At the PBEsol level, In5N2PAs2 in R3m shows an electronic density of states near the Fermi level (within about 0.2 eV) of 0.121 states/eV per atom.
At the SevenNet-l3i5 (machine-learned potential) level, Cu2InN in R-3m shows a frequency of the lowest Γ-point optical mode (negative values denote imaginary frequencies) of 70.74 1/cm.
According to r2SCAN, AgGa₃As₂Te₂ in P4̄m2 (on the lattice of AgAl3As2Te2) (remark: without LO-TO splitting) has a top zone-centre optical mode of 258 1/cm.
According to HSE06, LaLuCu2O2S2 in P4mm (remark: without LO-TO splitting) has a top zone-centre optical mode of 515 1/cm.